PBE+D4 run on trigonal Se in P3121, under 4 GPa finished: enthalpy with the P3221 phase taken as zero = 0.000 meV/atom
PET-MAD-S 1.6 (machine-learned potential) run on rocksalt HgTe, under 0.5 GPa finished: enthalpy with the P3221 phase taken as zero = 94.58 meV/atom